Simulation summary

Crystal; Case; Theory; Spread in the absorption edge across light polarizations [eV]; abs. coeff. (589 nm) [per μm]; Maximum theoretical power conversion efficiency (PCE) of a solar absorber layer 500 nm thick [%]; High-frequency dielectric constant ε_∞ in the independent-particle approximation
stannite Cu2MgSnS4; gap: HSE06, wavelength: 589, thickness: 500; r²SCAN with independent particles and HSE06's gap; 0.17; 5.44; 29.2; 6.41